{"compound": "Sn₂NiAuPd", "space_group": "P3m1, no. 156", "method": "GGA-PBEsol", "B_0 [GPa]": 129}
{"compound": "GeSe", "space_group": "Imm2", "method": "MS-PBEl", "remark": "doubtful: it includes the strain energy of another functional's geometry", "E_form [eV/atom]": -0.1, "lab value": "GeSe (Pnma): formation enthalpy = -50.3 kJ/mol (298.15 K)"}